Simulation summary

## Ru(0001), with a quarter layer of O in hcp hollows (2×2), reaction Ru(EtCp)2 → C14H17Ru* + H* (by C-H scission, with the H going to the surface's O; Ru(EtCp)2 = bis(ethylcyclopentadienyl)ruthenium), 1.01 nm² cell, gas at 10 Pa
transition-state theory on r2SCAN+rVV10 results
remark: this method missed its lab check on sticking probabilities; a higher saddle may lie on the way; crowded by its periodic images; the product can fall back, so it assumes a further step that takes 1 s; the saddle covers only part of the step; with estimated vibrations
log10 of the net rate per site in s⁻¹ at 150 °C, ignoring competing reactions: 1.5
log10 of the net rate per site in s⁻¹ at 250 °C, ignoring competing reactions: 1.0
log10 of the net rate per site in s⁻¹ at 350 °C, ignoring competing reactions: -1.1
log10 of the net rate per site in s⁻¹ at 450 °C, ignoring competing reactions: -2.9